The reaction Zn-O + HBr → Zn-Br + H-O of one molecule with one Zn-O bond in glassy InGaZnO$_4$ (FS, typical 2.01 Å Zn–O bond with attacked Zn (4 O) and leaving O (2 Zn, 2 In, angles to the bond 107°, 118°, 127°)) was studied in r2SCAN+rVV10 (remark: a learned potential made the glass; other bonds change too; the molecule falls apart with no barrier), where its Bader effective charge of the Zn being attacked equals 1.28 e, its AIM charge on the departing oxygen atom equals -1.31 e, its Bader charge q of the Br from the incoming molecule equals -0.59 e and its net atomic charge of the transferred H from Bader analysis equals 0.59 e.